Calculated properties

MACE-MPA-0 (machine-learned potential) gives Al2 Ba1 Ca2 Cu2 [R-3m, no. 166] (remark: doubtful: it relaxed to a cell whose proportions differ from the given one's by over 8%) a C44 of 22.57 GPa, a Poisson's ratio (Voigt–Reuss–Hill average) of 0.300, a longitudinal wave velocity of the polycrystalline aggregate of 3.601 km s⁻¹, a transverse acoustic velocity v_T in polycrystalline form of 1.925 km s⁻¹ and an elastic Debye temperature θ_D of 214.0 K.
PET-OMat-S (machine-learned potential) predicts that C1 Co3 [R-3c, no. 167] has a C44 of 83.85 GPa, a Poisson's ratio (Voigt–Reuss–Hill average) of 0.336, a longitudinal wave velocity of the polycrystalline aggregate of 6.254 km s⁻¹, a transverse acoustic velocity v_T in polycrystalline form of 3.110 km s⁻¹ and an elastic Debye temperature θ_D of 488.3 K.
MACE-MPA-0 (machine-learned potential) predicts that Rh6 Zr7 [R-3m, no. 166] has a C44 of 35.36 GPa, a Poisson's ratio (Voigt–Reuss–Hill average) of 0.339, a longitudinal wave velocity of the polycrystalline aggregate of 5.096 km s⁻¹, a transverse acoustic velocity v_T in polycrystalline form of 2.514 km s⁻¹ and an elastic Debye temperature θ_D of 317.9 K.
PET-OMat-S (machine-learned potential) predicts that As1 Ni9 Ru2 [P4/mmm, no. 123] has a C44 of 87.96 GPa, a Poisson's ratio (Voigt–Reuss–Hill average) of 0.343, a longitudinal wave velocity of the polycrystalline aggregate of 5.390 km s⁻¹, a transverse acoustic velocity v_T in polycrystalline form of 2.635 km s⁻¹ and an elastic Debye temperature θ_D of 389.2 K.
SevenNet-0 (machine-learned potential) predicts that C2 Cr4 Ga1 Ni1 [P-6m2, no. 187] has a C44 of 56.77 GPa, a Poisson's ratio (Voigt–Reuss–Hill average) of 0.367, a longitudinal wave velocity of the polycrystalline aggregate of 5.682 km s⁻¹, a transverse acoustic velocity v_T in polycrystalline form of 2.603 km s⁻¹ and an elastic Debye temperature θ_D of 396.3 K.
PET-OMat-S (machine-learned potential) gives Co2 Mn1 Pd1 [P3m1, no. 156] a C44 of 39.83 GPa, a Poisson's ratio (Voigt–Reuss–Hill average) of 0.297, a longitudinal wave velocity of the polycrystalline aggregate of 4.264 km s⁻¹, a transverse acoustic velocity v_T in polycrystalline form of 2.291 km s⁻¹ and an elastic Debye temperature θ_D of 326.5 K.
MACE-MPA-0 (machine-learned potential) predicts that Ba1 Fe2 Si1 [P63/mmc, no. 194] has a C44 of 18.00 GPa and a Poisson's ratio (Voigt–Reuss–Hill average) of 0.294.
MACE-MPA-0 (machine-learned potential) predicts that Cs2SnCl4I2 [I4/mmm] has a C44 of 5.71 GPa, a Poisson's ratio (Voigt–Reuss–Hill average) of 0.257, a longitudinal wave velocity of the polycrystalline aggregate of 1.968 km s⁻¹, a transverse acoustic velocity v_T in polycrystalline form of 1.125 km s⁻¹ and an elastic Debye temperature θ_D of 109.6 K.
MEAM (force field) predicts that MnCo7 [P-6m2] has a C44 of 67.30 GPa, a Poisson's ratio (Voigt–Reuss–Hill average) of 0.322, a longitudinal wave velocity of the polycrystalline aggregate of 5.824 km s⁻¹, a transverse acoustic velocity v_T in polycrystalline form of 2.984 km s⁻¹ and an elastic Debye temperature θ_D of 446.1 K.
PET-OMat-S (machine-learned potential) gives Fe1 Ni6 Sb1 [P4/mmm, no. 123] a C44 of 92.94 GPa, a Poisson's ratio (Voigt–Reuss–Hill average) of 0.316, a longitudinal wave velocity of the polycrystalline aggregate of 5.480 km s⁻¹, a transverse acoustic velocity v_T in polycrystalline form of 2.844 km s⁻¹ and an elastic Debye temperature θ_D of 414.1 K.
PET-OMat-S (machine-learned potential) predicts that As7 B6 Sc1 [R3, no. 146] has a C44 of 52.30 GPa, a Poisson's ratio (Voigt–Reuss–Hill average) of 0.279, a longitudinal wave velocity of the polycrystalline aggregate of 6.092 km s⁻¹, a transverse acoustic velocity v_T in polycrystalline form of 3.373 km s⁻¹ and an elastic Debye temperature θ_D of 445.7 K.
PET-OMat-S (machine-learned potential) gives Al1 C2 W2 Zr1 [P63/mmc, no. 194] a C44 of 151.0 GPa, a Poisson's ratio (Voigt–Reuss–Hill average) of 0.275, a longitudinal wave velocity of the polycrystalline aggregate of 5.877 km s⁻¹, a transverse acoustic velocity v_T in polycrystalline form of 3.272 km s⁻¹ and an elastic Debye temperature θ_D of 459.1 K.
MACE-MPA-0 (machine-learned potential) predicts that Ru3 Ta1 [I4/mmm, no. 139] has a C44 of 141.6 GPa, a Poisson's ratio (Voigt–Reuss–Hill average) of 0.309, a longitudinal wave velocity of the polycrystalline aggregate of 5.512 km s⁻¹, a transverse acoustic velocity v_T in polycrystalline form of 2.895 km s⁻¹ and an elastic Debye temperature θ_D of 392.6 K.
EAM (force field) gives Ag2 Al3 Pd1 [P3m1, no. 156] (remark: doubtful: it relaxed to a cell whose proportions differ from the given one's by over 8%) a C44 of 22.39 GPa, a Poisson's ratio (Voigt–Reuss–Hill average) of 0.367, a longitudinal wave velocity of the polycrystalline aggregate of 4.800 km s⁻¹, a transverse acoustic velocity v_T in polycrystalline form of 2.200 km s⁻¹ and an elastic Debye temperature θ_D of 289.9 K.
PET-OMAD-S (machine-learned potential) gives Au4 Ga3 La1 [P4/mmm, no. 123] a C44 of 14.11 GPa, a Poisson's ratio (Voigt–Reuss–Hill average) of 0.409, a longitudinal wave velocity of the polycrystalline aggregate of 3.181 km s⁻¹, a transverse acoustic velocity v_T in polycrystalline form of 1.247 km s⁻¹ and an elastic Debye temperature θ_D of 156.1 K.
PET-OMat-S (machine-learned potential) predicts that MoPtCo6 [P4/mmm] has a C44 of 155.0 GPa, a Poisson's ratio (Voigt–Reuss–Hill average) of 0.230, a longitudinal wave velocity of the polycrystalline aggregate of 5.207 km s⁻¹, a transverse acoustic velocity v_T in polycrystalline form of 3.083 km s⁻¹ and an elastic Debye temperature θ_D of 446.8 K.